{"formula": "Ti2MoAu", "sg": "#225", "xc": "LDA", "density of states within about 0.2 eV of the Fermi level [states/eV per atom]": 0.969, "mean Fermi velocity [10⁵ m/s]": 3.092}
{"formula": "(110) Zr3GeO surface", "sg": "#63", "case": "10.1 Å film", "xc": "vdW-DF2", "density of states within about 0.2 eV of the Fermi level [states/eV per atom]": 0.768}